DFT results

Sr3NiNb2O9 [P-3m1] was studied in r2SCAN+U, where its volume per atom equals 12.8 Å³ per atom.
BiCuO3 [R3c] was studied in r²SCAN, where its volume per atom equals 11.7 Å³ per atom.